First-principles data

Formula, Symmetry, Functional, Result
MnRhTaO6, P42nm, r2SCAN+U, conduction-band effective mass 1.60 m0
Sc4TiAs5, I4/m, DFT (r2SCAN), calculated energy gap 0.00 eV
Na2FeInO4, P2/m, r2SCAN+U, hole effective mass along [010] 0.64 m0
Sc4Cr2In3C3, C2/c, DFT (r2SCAN), average Bader volume per Sc atom 10.7 Å^3; average Bader volume per Cr atom 12.4 Å^3; average Bader volume per In atom 28.4 Å^3; average Bader volume per C atom 14.9 Å^3